Simulation summary

According to the study of a defect (r2SCAN, along one configuration coordinate), a P-on-O substitution in rankinite (Ca₃Si₂O₇) has a FWHM of the defect emission band at 300 K of 0.65 eV and a HR factor of the defect of 15.3.

At the the study of a defect (r2SCAN, along one configuration coordinate) level, a Na-on-La substitution in zircon-type VLaO₄ shows a FWHM of the defect emission band at 300 K of 0.55 eV and a HR factor of the defect of 11.1.

At the the study of a defect (r2SCAN, along one configuration coordinate) level, a Ga-on-Ti substitution in tetragonal Ti₄Sr₃BaO₁₂ (space group I4mm, no. 107) shows a FWHM of the defect emission band at 300 K of 0.58 eV and a HR factor of the defect of 14.6.

At the the study of a defect (r2SCAN+rVV10, along one configuration coordinate) level, Fe on Cu's site in Cu2InAlTe4 (space group I-4) shows a FWHM of the defect emission band at 300 K of 0.17 eV.